Computed values

Within r2SCAN+D3(BJ)-ATM, Hf4Te5S3 [Cm] (remark: doubtful: it includes the strain energy of another functional's geometry) is found to have a ΔE_mix vs. P-3m1 HfS2 and P-3m1 HfTe2 of 23.93 meV per atom.
A neutral carbon-site vacancy (v_C) (next to 4 Hf and 2 V) in VHf4TaC6 [P1] (calculated in a cell of 36 atoms) was studied in DFT (PBEsol), where its average DOS within approximately ±0.4 eV of the Fermi level equals 0.274 states/eV per atom.